Simulation summary

Task: estimate the r2SCAN meta-GGA result for fluorite-type ScH2 in Fm-3m.
Answer: formation energy -0.75 eV per atom
Measurements on ScH2 (Fm-3m) find a formation enthalpy of -200.4 kJ/mol, or -0.6923 eV/atom (CaF2 type, 298 K).

Task: estimate the r2SCAN meta-GGA result for Hf36Cl in P-3m1 (without spin polarization).
Answer: formation energy -0.03 eV per atom